Simulation summary

Within vdW-DF-C09, Zr$_4$Ti$_2$BSb$_2$ (space group Amm2, #38) (remark: doubtful: it includes the strain energy of another functional's geometry) is found to have a mixing enthalpy with respect to P$\bar{6}$2m Ti$_6$BSb$_2$ and P$\bar{6}$2m Zr$_6$BSb$_2$ of -24.88 meV atom⁻¹.